First-principles data

- Ra3FeO5 (I4/mcm): r2SCAN net moment 0.00 μB/atom
- FeRh2As (I4/mmm): r2SCAN net moment 1.03 μB/atom
- Na2Pb2Se3 (C2/c): r2SCAN+rVV10 net moment 0.00 μB/atom
- (PSCl3)(SCl3)(PCl6) (P3m1): r2SCAN+D4 net moment 0.00 μB/atom
- Ru2TaSn (I4/mmm): r2SCAN (remark: the magnetic order is undecided) net moment 0.00 μB/atom
- BaAuRuO5 (Cmcm): r2SCAN net moment 0.00 μB/atom
- BaSbO2Cl (Cmcm): r2SCAN+rVV10 net moment 0.00 μB/atom
- Ba2YInSe5 (P-1): r2SCAN+rVV10 net moment 0.00 μB/atom
- Sr2YTaO6 (I4/m): PBE net moment 0.00 μB/atom
- Li2ZrN2 (P-3m1): r2SCAN+rVV10 net moment 0.00 μB/atom
- RbTlPbTe3 (Cmcm): r2SCAN+rVV10 net moment 0.00 μB/atom
- FeCrO4F (C2/c): r2SCAN+U net moment 0.00 μB/atom
- EuSi2 (P6/mmm): r2SCAN net moment 0.00 μB/atom
- Th6Ni5Bi4Sb4 (I-4): r2SCAN net moment 0.00 μB/atom
- Cs3SbS2F4 (Pc): r2SCAN+rVV10 net moment 0.00 μB/atom
- hexagonal Laves phase TmOs2: PBE (remark: 4f moments left out) net moment 0.00 μB/atom